Crystal & System & Method & Remark & Thermochemical threshold energy at 0 K [eV] \\
\hline
the gas-phase dissociative ionization e⁻ + VEt4 → VEt3⁺ (rearranged) + C2H5 + 2 e⁻ & - & ωB97M-V//ωB97X-D3(BJ) & not checked against measurements & 8.26 \\
gas-phase dissociative electron attachment e⁻ + BCl(NMe2)2 → B(NMe2)2⁻ + Cl & - & CCSD(T)//ωB97X-D3(BJ) & not checked against measurements & 5.20 \\
the gas-phase dissociative ionization e⁻ + SiF3(SMe) → SiF3 + SMe⁺ (rearranged) + 2 e⁻ & - & PBE0-D3(BJ)//ωB97X-D3(BJ) & not checked against measurements & 11.88 \\
gas-phase dissociative electron attachment e⁻ + W(CO)4(NMe3) → W(CO)3(NMe3)⁻ + CO & - & ωB97M-V//ωB97X-D3(BJ) & not checked against measurements & 0.95 \\
gas-phase ion-pair formation e⁻ + TeMePh → TeMe⁻ + Ph⁺ + e⁻ & - & PBE0-D3(BJ)//ωB97X-D3(BJ) & not checked against measurements & 9.29 \\
gas-phase ion-pair formation e⁻ + HfCp(NMe2) → HfCp⁺ + NMe2⁻ + e⁻ & - & CCSD(T)//ωB97X-D3(BJ) & not checked against measurements; a ground state's spin is unsure & 9.47 \\
gas-phase ion-pair formation e⁻ + Zr(NHMe)(NMe2)3 → Zr(NHMe)(NMe2)2⁺ + NMe2⁻ + e⁻ & - & r²SCAN-D4//ωB97X-D3(BJ) & not checked against measurements & 8.30 \\
dissociative electron attachment to gas-phase MoCl5(OH) producing MoCl5⁻ and OH & - & CCSD(T)//ωB97X-D3(BJ) & not checked against measurements; some of this molecule's thresholds have a large triples correction & -2.16 \\
gas-phase dissociative ionization e⁻ + Co(EtCp)(OH) → Co(OH) + EtCp⁺ + 2 e⁻ & - & ωB97M-V//ωB97X-D3(BJ) & not checked against measurements; spin-contaminated; a ground state's spin is unsure & 11.35 \\
gas-phase ion-pair formation e⁻ + V(NtBu)I3 → V(NtBu)I2⁺ + I⁻ + e⁻ & - & r²SCAN-D4//ωB97X-D3(BJ) & not checked against measurements & 7.33 \\
gas-phase dissociative electron attachment e⁻ + SnEt2Cl2 → SnEt2Cl + Cl⁻ & - & CCSD(T)//ωB97X-D3(BJ) & not checked against measurements & 0.56 \\
gas-phase dissociative ionization e⁻ + Ti(NHtBu)(OMe)3 → Ti(NHtBu)(OMe)2 + OCH3⁺ (rearranged) + 2 e⁻ & - & B2GP-PLYP-D3(BJ)//ωB97X-D3(BJ) & not checked against measurements & 11.41 \\
gas-phase dissociative ionization e⁻ + Zr(NMe2)3(OSiH3) → Zr(NMe2)3 + SiH3O⁺ (rearranged) + 2 e⁻ & - & B2GP-PLYP-D3(BJ)//ωB97X-D3(BJ) & not checked against measurements & 12.12 \\
gas-phase ion-pair formation e⁻ + La(OH)(OiPr)2 → La(OH)(OiPr)⁺ + OiPr⁻ + e⁻ & - & ωB97M-V//ωB97X-D3(BJ) & not checked against measurements & 7.77 \\
gas-phase ion-pair formation e⁻ + MgCp(SiMe3) → MgCp⁻ + SiMe3⁺ + e⁻ & - & B2GP-PLYP-D3(BJ)//ωB97X-D3(BJ) & not checked against measurements & 7.67 \\
the gas-phase ion-pair formation e⁻ + guan → (CH3)2CHNCNCH(CH3)2⁻ + NMe2⁺ (rearranged) + e⁻ & parent molecule: the neutral radical of the N,N'-diisopropyl-2-dimethylamidoguanidinato ligand & B2GP-PLYP-D3(BJ)//ωB97X-D3(BJ) & not checked against measurements & 6.79 \\
the gas-phase ion-pair formation e⁻ + Ru(allyl)Cl(CO) → RuCl(CO)⁻ + allyl⁺ + e⁻ & - & CCSD(T)//ωB97X-D3(BJ) & not checked against measurements; some of this molecule's thresholds have a large triples correction & 9.05 \\
the gas-phase ion-pair formation e⁻ + Y(OH)(OiPr)2 → Y(OH)(OiPr)⁺ + OiPr⁻ + e⁻ & - & ωB97M-V//ωB97X-D3(BJ) & not checked against measurements & 8.56 \\
gas-phase ion-pair formation e⁻ + Fe(CO)4(NMe3) → Fe(CO)3(NMe3)⁻ + CO⁺ + e⁻ & - & r²SCAN-D4//ωB97X-D3(BJ) & not checked against measurements; the double hybrid and the other functionals disagree & 14.19 \\
gas-phase dissociative ionization e⁻ + VCl3(OtBu) → VCl3 + OtBu⁺ (rearranged) + 2 e⁻ & - & B2GP-PLYP-D3(BJ)//ωB97X-D3(BJ) & not checked against measurements & 9.67 \\
gas-phase dissociative ionization e⁻ + CuF(hfac) → Cu(hfac)⁺ + F + 2 e⁻ & hfac: hexafluoroacetylacetonato & PBE0-D3(BJ)//ωB97X-D3(BJ) & not checked against measurements & 12.37 \\
the gas-phase ion-pair formation e⁻ + Ti(OMe)4(SMe2) → Ti(OMe)4⁻ + Me2S⁺ + e⁻ & - & r²SCAN-D4//ωB97X-D3(BJ) & not checked against measurements & 8.67 \\
gas-phase dissociative electron attachment e⁻ + Hf(iPr)(NMe2)3 → Hf(iPr)(NMe2)2 + NMe2⁻ & - & r²SCAN-D4//ωB97X-D3(BJ) & not checked against measurements & 3.58 \\
gas-phase ion-pair formation e⁻ + Y(NH2)(OiPr)2 → Y(NH2)(OiPr)⁺ + OiPr⁻ + e⁻ & - & ωB97M-V//ωB97X-D3(BJ) & not checked against measurements & 8.55 \\